Simulation summary

We ran ωB97X-D3(BJ) on gaseous La(iPrCp)2 (name: bis(isopropylcyclopentadienyl)lanthanum) and found that its length of the shortest bond between central La and ligand C is 2.757 Å, its longest centre–ligand distance r_max(La–C) is 2.771 Å and its iPrCp-La-iPrCp angle is 133 degrees.